* KGaCl4 (space group Pnna): r²SCAN+rVV10 constant-volume specific heat capacity at 298 K 0.556 J/(g K)
* Na2Er2O(BO3)2 (space group P21/c): DFT-r2SCAN constant-volume specific heat capacity at 298 K 0.444 J/(g K)
* SrMg2P2 (space group P-3m1): DFT-r2SCAN constant-volume specific heat capacity at 298 K 0.568 J/(g K)
* monoclinic vanadium trioxide: r²SCAN+U constant-volume specific heat capacity at 298 K 0.617 J/(g K)